{"formula": "wurtzite AlN", "sg": "P6₃mc, no. 186", "case": "nearest-neighbor Si_Al–Vac_N pair, charge 0, C3v symmetry", "xc": "PBEsol at r2SCAN's lattice", "⟨d(Si–N)⟩ over 3 N neighbors of the defect Si [Å]": 1.832}